monoclinic Se4 Sn1 Zr1 (C2/m) | r²SCAN+D3(BJ) | calculated VBM–CBM gap: 0.00 eV